First-principles data

[SevenNet-l3i5 (machine-learned potential)] InAlO3 (space group R3c): K_0 = 167 GPa
[PET-OMAD-S+D3(BJ) (machine-learned potential)] Zn6TeS2Se3 (space group C2): K_0 = 69 GPa
[PET-OMat-S+D3(BJ) (machine-learned potential)] ordered Si1.5Ge1.5N4 (space group C2): K_0 = 224 GPa
[PET-MAD-S 1.6 (machine-learned potential)] Hg2Zn3S4Se (space group R3m): K_0 = 63 GPa
[PET-OMat-S (machine-learned potential)] ordered Al0.25Ga0.75Sb (space group P-43m): K_0 = 47 GPa
[DFT (PBE)] Cs2AgGaCl6 (space group P-3m1): K_0 = 10 GPa
[SevenNet-0 (machine-learned potential)] RuPt3Ni2 (space group C2/m): K_0 = 253 GPa
[PET-MAD-S 1.6 (machine-learned potential)] ordered SnSe1.75S0.25 (space group P1): K_0 = 16 GPa
[GFN1-xTB (tight binding)] ordered Al0.75In0.25P (space group P-43m): K_0 = 69 GPa
[PBE+D3(BJ)] ordered In0.5Ga0.5Se0.5Te0.5 (space group Cm): K_0 = 24 GPa
[SevenNet-0 (machine-learned potential)] Au2Ni3 (space group R-3m): K_0 = 157 GPa
[optB86b-vdW] diamond cubic silicon: K_0 = 91 GPa [measured: bulk modulus 99 GPa (experimental reference value)]